DFT results

2H-MoTe2 (space group P6_3/mmc), Ge substituting for Te (GeTe) by HSE (remark: a further charge may be stable) => highest stable charge 0.00 e
gas-phase reaction Ge(NMe2) → Ge + NMe2 by ωB97M-V//PBE0-D3(BJ) (remark: not checked against measurements) => bond dissociation enthalpy at 298 K 300.9 kJ/mol, Gibbs energy of reaction at 298 K and 1 bar 262 kJ/mol, Gibbs energy of reaction at 500 K and 1 bar 235 kJ/mol, Gibbs energy of reaction at 700 K and 1 bar 208 kJ/mol